| Formula | Space group | Case | Functional | Mean distance to the nearest neighbour [Å] | Shortest distance from Pb to its first shell of neighbours [Å] | Longest distance from Pb to its first shell of neighbours [Å] |
|---|---|---|---|---|---|---|
| Mg2Pb | Fm-3m | +1.5% biaxial strain in the (001) plane, other dimensions held | DFT-PBE | 3.024 | 3.024 | 3.024 |